Computed values

compound; system; method; remark; harmonic wavenumber [cm-1]; harmonic wavenumber with D in place of H [cm-1]
SiO₂(101) (α-cristobalite, 4.9 single silanols/nm²); "band of the skeletal bend at N bonded to two C, Hf and Mg (mixed with the Hf-N stretch of N bonded to two C, Hf and Mg; one mode per cell) at the reacting site after the step Mg-O-H* + Hf(NMe2)4 → Mg-O-Hf(NMe2)3* + HNMe2 (earlier: MgCp2 binds at O-H and loses Cp as CpH, then H2O replaces the grafted group's Cp with OH, releasing CpH), 1.6 nm² cell"; r²SCAN+rVV10; "such values missed their lab check in r2SCAN+rVV10; the product may have lower forms"; 496; 441